r2SCAN+rVV10, with HSE06's ε∞ predicts that the zinc manganese sulfide Zn$_{3}$MnS$_{4}$ in I$\bar{4}$2m, No. 121 has a largest coupling of a longitudinal thickness vibration of 0.4 %, a largest longitudinal piezoelectric voltage coefficient of 34.8 mV m/N, a largest harvesting figure e31,f²/ε of 0.5 GPa and a largest coupling of a shear thickness vibration of 1.1 %.